Computed values

Calculations on monoclinic HfZrSnS6 (Cm) (-1% biaxial strain parallel to (001)) with PET-MAD-S 1.6+D3(BJ) (machine-learned potential) (remark: without LO-TO splitting) yield a highest-frequency Γ mode without LO–TO splitting of 346 1/cm. Calculations on orthorhombic ordered Sn0.125Ge0.25Si0.625 (Pmm2) (-2.4% biaxial strain parallel to (100)) with r2SCAN yield a strain energy Es of 15.51 meV/atom and a direction-averaged in-plane stress σip (positive for tension) of -4.666 GPa.